Crystal, Symmetry, System, Functional, Result
CoIrZnGe, F-43m, 193Ir Mössbauer spectrum, r2SCAN, Ir quadrupole splitting 0.01 mm/s; main component Vzz of the EFG tensor at Ir 0.034 ×10²¹ V/m²; (Vxx − Vyy)/Vzz at the Ir site 0.00
AuPtSb, "C2/m, no. 12", 197Au Mössbauer parameters, r2SCAN, Au quadrupole splitting -1.22 mm/s; main component Vzz of the EFG tensor at Au -10.5 ×10²¹ V/m²; (Vxx − Vyy)/Vzz at the Au site 0.74
Ga3AuZr2, "Fmmm, no. 69", 197Au Mössbauer parameters, r2SCAN, Au quadrupole splitting 0.88 mm/s; main component Vzz of the EFG tensor at Au 8.33 ×10²¹ V/m²; (Vxx − Vyy)/Vzz at the Au site 0.00
AuIrZr6, "I4/mmm, no. 139", 197Au Mössbauer parameters, r2SCAN, Au quadrupole splitting -2.24 mm/s; main component Vzz of the EFG tensor at Au -21.2 ×10²¹ V/m²; (Vxx − Vyy)/Vzz at the Au site 0.00
Ir2WTi3, "Cmmm, no. 65", 193Ir Mössbauer parameters, r2SCAN, Ir quadrupole splitting 2.69 mm/s; main component Vzz of the EFG tensor at Ir 17.4 ×10²¹ V/m²; (Vxx − Vyy)/Vzz at the Ir site 0.08
ZnAu2Sb, "R-3m, no. 166", 197Au Mössbauer parameters, r2SCAN, Au quadrupole splitting 0.40 mm/s; main component Vzz of the EFG tensor at Au 3.78 ×10²¹ V/m²; (Vxx − Vyy)/Vzz at the Au site 0.00
AuPdCaGe, "P4/nmm, no. 129", 197Au Mössbauer parameters, r2SCAN, Au quadrupole splitting -1.36 mm/s; main component Vzz of the EFG tensor at Au -12.9 ×10²¹ V/m²; (Vxx − Vyy)/Vzz at the Au site 0.00
TaRhAu, Imm2, 197Au Mössbauer spectrum, r2SCAN, Au quadrupole splitting -1.63 mm/s; main component Vzz of the EFG tensor at Au -14.8 ×10²¹ V/m²; (Vxx − Vyy)/Vzz at the Au site 0.47
Zn2Ir2Co2TaZr, "P-4m2, no. 115", 193Ir Mössbauer parameters, r2SCAN, Ir quadrupole splitting 0.38 mm/s; main component Vzz of the EFG tensor at Ir 2.33 ×10²¹ V/m²; (Vxx − Vyy)/Vzz at the Ir site 0.64
AuPaP2O8, "C2/m, no. 12", 197Au Mössbauer parameters, r2SCAN, Au quadrupole splitting -3.58 mm/s; main component Vzz of the EFG tensor at Au -33.2 ×10²¹ V/m²; (Vxx − Vyy)/Vzz at the Au site 0.30
Zn6AuAg, "R-3, no. 148", 197Au Mössbauer parameters, r2SCAN, Au quadrupole splitting 1.61 mm/s; main component Vzz of the EFG tensor at Au 15.1 ×10²¹ V/m²; (Vxx − Vyy)/Vzz at the Au site 0.01
Sn2AuMgSr, "I-4m2, no. 119", 197Au Mössbauer parameters, r2SCAN, Au quadrupole splitting -0.52 mm/s; main component Vzz of the EFG tensor at Au -4.92 ×10²¹ V/m²; (Vxx − Vyy)/Vzz at the Au site 0.00